According to PBEsol ΔSCF on r2SCAN geometries, the point defect Rh_{i} in 4H-carborundum in P6_3mc (4H polytype, charge +3, atom: Si with 4 C at 1.76 to 2.01 Å and 1 Rh at 2.18 Å, 2.2 Å from the defect) (remark: such values missed their lab check; the frozen core may make Si's shifts 10 to 20% too large) has a core-level Si 2p binding-energy shift (relative to the same site in the perfect crystal) of 1.87 eV and a core-level Si 2p binding-energy shift (relative to the mean over Si's sites in the perfect crystal) of 1.89 eV.
At the HSE06 on r2SCAN geometries level, N-site-doped AlN (P63mc, [O]/([O]+[N]) = 6.25%, N_O = 3.0×10²¹ cm⁻³) (periodic charge-neutral doping, pristine r2SCAN lattice constants, SOC not included) (remark: not checked against measurements; its carriers are neither clearly free nor bound) shows a band velocity relative to the undoped band's (corrected for the array's band folding, conduction band, at the level that one electron per dopant would reach) of 1, a spectral weight kept by the unfolded band (conduction band, at the level that one electron per dopant would reach) of 89 %, a share of the band on O (conduction band, at the level that one electron per dopant would reach) of 4.8 % and a share of the band on the replaced atom before doping (conduction band, at the level that one electron per dopant would reach) of 1.2 %.
At the r²SCAN level, an O atom (bonded to 2 Ga and 1 Zn; 3.62 Å from the defect) at an O vacancy (charge +2; the missing O was bonded to 2 Ga and 1 Zn; nearest metals Ga at 2.1 Å, Zn at 2.1 Å, Ga at 2.5 Å, Zn at 2.8 Å and Ga at 3.1 Å) in amorphous oxide of Ga and Zn in the atomic ratio 2:1 (remark: not checked against measurements; a learned potential made the glass; includes a lasting rearrangement of the glass; without the cell's charged background, about 0.2 eV higher per unit of positive charge; with the core hole its sign may differ) shows an initial-state O 1s binding-energy shift (relative to its element's mean in the defect-free film) of 0.25 eV and an initial-state O 1s binding-energy shift (relative to the same atom without the defect) of -0.25 eV.
According to LAK on r2SCAN geometries, a Ga atom (bonded to 4 O at 1.81 to 1.92 Å) (the higher in coupling of 2 such) in amorphous In-Ga-Zn-O (In:Ga:Zn = 1:4:1) (pristine structure from quench run 3) (remark: such values missed their lab check; a learned potential made the glass) has a quadrupole coupling C_Q of ⁷¹Ga of 25.8 MHz.
According to r2SCAN with semicore states, an O atom (bonded to 2 In and 1 Zn at 1.93 to 2.10 Å) in amorphous oxide of In and Zn in the atomic ratio 5:1 (pristine structure from quench run 6) (remark: such values missed their lab check; a learned potential made the glass) has a quadrupole coupling C_Q of ¹⁷O of 5.37 MHz.
At the ωB97M-V//r2SCAN+rVV10 level, acetylacetone (enol) adsorbed on bare amorphous Al2O3 (undissociated, 0.90 molecules/nm²) (remark: not checked against measurements; one small patch, and a learned potential made the glass; at best metastable, as a reacted form is lower in r2SCAN+rVV10) shows an adsorption energy (negative if bound) of -2.34 eV.
According to r2SCAN on r2SCAN+rVV10 geometries, a C atom (in C3H6O2; bonded to 2 O and C, and to C of the surface) of reacted EtCOOH (turned into C4H9O2 (with CH3 from the slab, on Si)) on a-SiO2 capped with 2.1 trimethylsiloxy and 2.1 OH groups per nm² (surface coverage 0.69 nm⁻²) (remark: one small patch, and a learned potential made the glass; the surface is metastable, as it has a lower form; other products may be lower) has a Bader charge of C (ground state) of 1.05 e, a Bader charge of C (with the core hole, counting its charge) of -0.06 e and an adsorbate's gain of Bader electrons with the core hole (which overstates the charge transfer) of 0.65.
At the optB88-vdW//rev-vdW-DF2 level, IrH(PF3)4* dissociation to Ir(PF3)4* + H* on P/Ir(111) with 5.0 P atoms/nm² (surface cell area 1.61 nm²) (remark: the same calculation in rev-vdW-DF2 missed its lab check on clean surfaces' barriers) shows an activation barrier from the adsorbed reactant of 1.41 eV, a reverse activation barrier from the separately adsorbed products of 1.77 eV and an energy of the transition state relative to the gas-phase reactant of 0.60 eV.
At the DD-PBE0 on HSE06 geometries level, Ga on Ti's site next to a vacancy of O in rutile TiO2 in P42/mnm (charge +2, spin 1/2, about C1 symmetry) shows a net spin on all the Ga atoms of -0.01 electrons, a net spin on all the O atoms of 1.06 electrons and a net spin on all the Ti atoms of -0.05 electrons.
According to G0W0@ωB97X-D3(BJ)//ωB97X-D3(BJ), gaseous HfCl3(dmp) (name: trichloro(3-dimethylaminopropyl)hafnium) (remark: not checked against measurements) has a binding energy of occupied level 25 (counted from the highest, with levels of like energy grouped) of 29.8 eV.
According to PBEsol on HSE06 geometries, V_{Ge}–H_{i} in Ge (germanium) (at the measured lattice, charge 0, spin 1/2, about Cs symmetry, nucleus: Ge with 4 Ge at 2.45 to 2.48 Å, 2.48 Å from the atom with the most spin, mean of 2 alike) (remark: probably depends on the cell's size; sensitive to the k-mesh; rough, as it's sensitive to the k-mesh; the isotropic part lacks core polarization) has an isotropic ⁷³Ge hyperfine coupling a of -7.59 MHz and an axial ⁷³Ge hyperfine coupling b (A∥ = a + 2b) of -1.84 MHz.
According to HSE, Co on Al's site in InAl3As4 in P-43m (an ordered alloy) (remark: this method missed its lab check on levels) has a zero phonon line (electron capture at charge 0) of 1.89 eV, a relaxation energy (electron capture at charge 0) of 0.14 eV, a mean phonon energy (electron capture at charge 0) of 27 meV, a lower bound on the Huang Rhys factor (electron capture at charge 0) of 5.1, a classical barrier to nonradiative capture (electron capture at charge 0) of 5.53 eV and an emission peak if radiative (electron capture at charge 0) of 1.75 eV.
According to PBEsol ΔSCF on HSE06 geometries, an Al atom (bonded to 4 O at 1.70 to 1.84 Å; 3.0 Å from the defect's centre; 1.9 Å into the amorphous Al2O3 from the interface) at an O vacancy with added S (charge +2; 0.7 Å into the amorphous InGaZnO4 from the interface) in a stack of a-Al2O3/a-InGaZnO4 stack (remark: atoms' shifts narrowly missed their lab check; one small model of the interface; includes a wider rearrangement of the stack; atoms move off their sites; the frozen core made Al's shifts 12% off in test molecules) has a core-level Al 2p binding-energy shift (relative to the same atom without the defect) of 0.45 eV, an initial-state part of the Al 2p shift (relative to the same atom without the defect) of 0.51 eV and a final-state (screening) part of the Al 2p shift (relative to the same atom without the defect) of -0.06 eV.
At the r2SCAN on r2SCAN+rVV10 geometries level, a C atom (in C2H5Al; bonded to 3 H and C) of reacted AlEt3 (split into C2H5Al (on Pd) and 2 × C2H5 (on Pd)) on bare Pd(111) (coverage 0.95 per nm²) (remark: other products may be lower) shows a Bader charge of C (ground state) of -0.01 e.
At the RPBE level, Si3N4 in P31c (α-Si3N4-type structure, in tension along [0001], other stresses relaxed) shows a true tensile stress (at 1% tensile strain) of 3.73 GPa, a true tensile stress (at 2.5% tensile strain) of 9.06 GPa, a true tensile stress (at 5% tensile strain) of 17.5 GPa, a true tensile stress (at 7.5% tensile strain) of 25.1 GPa, a true tensile stress (at 10% tensile strain) of 31.8 GPa and a true tensile stress (at 12.5% tensile strain) of 37.7 GPa.
At the rev-vdW-DF2 level, SiH3CH3* → SiH2CH3* + H* over Ni/Si-terminated NiSi(111) carrying 1.9 dmap/nm² (1.54 nm² cell, dmap: 1-dimethylamino-2-propoxide) (remark: this method missed its lab check on clean surfaces' barriers; the layer has a lower arrangement that the search missed; the saddle has no imaginary mode on a rigid slab; the barrier may be too low, as DFT didn't follow the whole path; the clean surface's cell may differ in width; the top lies below the separated reactants or products) shows an energy of the transition state less that on the clean surface, both relative to the gas of -0.12 eV.
According to LAK on r2SCAN geometries, an O atom (bonded to 3 Ga; 3.69 Å from the defect) at interstitial H (charge -1; as a hydroxyl; nearest metals Ga at 2.5 Å, Zn at 2.5 Å, Ga at 2.6 Å, Ga at 2.7 Å and Ga at 2.9 Å) in amorphous oxide of Ga and Zn in the atomic ratio 5:1 (remark: such values missed their lab check; a learned potential made the glass; metals trap two of the electrons) has a quadrupole coupling C_Q of ¹⁷O of 5.27 MHz.
At the RPBE level, Ta diffusion along the (10-13)[1-210] symmetric tilt grain boundary in hcp Ru (remark: the same calculation in r2SCAN missed its lab check) shows a segregation energy from its most stable site in bulk Ru (negative if bound) of -0.54 eV.
According to r2SCAN+rVV10, the etch step (*GeH)(*Si)2Si(OH) + H2O(g) + H2O(g) → (*GeH)(*Si)Si(OH)2 + *SiH + H2O(g) (H2O breaking the Si-Si back bond, with a second H2O as the proton's relay) on (100)-oriented Si0.5Ge0.5 with every surface dimer passivated as Si–OH and Ge–H, on alternate sides of the dimer row (attack on the 2.36 Å bond of Si, initial distances to O, Si, Si and Ge of 1.66, 2.35, 2.36 and 2.47 Å respectively, 1.22 nm² slab cell) (remark: not checked against measurements; one random arrangement of the alloy) has a co-adsorption energy of both molecules before reaction (negative if bound) of -1.35 eV, a reaction energy (from the separated reactants to the separated products) of -0.63 eV, a reaction energy (from the separated reactants to the adsorbed products, before desorption) of -1.31 eV and a desorption energy of the gaseous product of 0.68 eV.
According to r2SCAN+rVV10 on rescaled r2SCAN geometries, argon trapped by the iridium vacancy in IrSi (iridium monosilicide) in Pnma (Ar with 1 Ir and 5 Si neighbors, host Si shifted to off-lattice positions) (remark: not checked against measurements; the small cell strains the interstitial, raising its energy) has a binding energy of interstitial Ar to the vacancy (positive if they attract, without zero-point energy) of 2.32 eV and a binding energy of interstitial Ar to the vacancy (positive if they attract, with zero-point energy from r2SCAN) of 2.32 eV.
At the r²SCAN level, a vanadium atom occupying an Al lattice site in luzonite-type Ga0.75Al0.25As (atomically ordered alloy) shows a unpaired electrons (charge 0) of 2, a unpaired electrons (charge -1) of 3, a local moment on the V atom (charge 0, in its PAW sphere) of 1.94 μB and a local moment on the V atom (charge -1, in its PAW sphere) of 2.37 μB.
According to HISS, S on N's site next to a vacancy of Al in wurtzite AlN in P63mc (net spin 3 μB at charge +1 and 2 μB at charge 0) (remark: the spin is unsure; such values missed their lab check) has an emission width at 0 K (electron capture at charge +1) of 0.59 eV and an emission width at 0 K (hole capture at charge 0) of 0.61 eV.
At the r2SCAN+rVV10 + harmonic transition-state theory on rescaled r2SCAN geometries and vibrations level, Ar diffusing interstitially in Ni2Al3 in P-3m1 (slowest direction, parallel to [001]) (remark: not checked against measurements; one saddle of the network is mostly a move of host atoms, with an assumed prefactor; most of the impurity would be trapped at vacancies, so a measured diffusivity would be lower; reaching this path from the most stable site may cost more) shows a log10 of the diffusivity in m²/s (100 °C) of -49.3, a log10 of the diffusivity in m²/s (400 °C) of -29.7, a log10 of the diffusivity in m²/s (800 °C) of -20.7, an activation energy of diffusion (Arrhenius slope at 400 °C) of 3.25 eV and a log10 of the diffusion prefactor D0 in m²/s (400 °C) of -5.4.
According to r2SCAN+rVV10, the etch step (*Si)(*SiH)Si(OH)2 + OH(g) → (*SiH)Si(OH)3 + *Si• (OH• breaking the Si-Si back bond; once the site has reacted with 1 H2O) on Si(110) with a full layer of H, one on each top Si atom (1.25 nm² surface cell) has a zero-point correction to the reaction energy (from the separated reactants to the product) of 0.12 eV.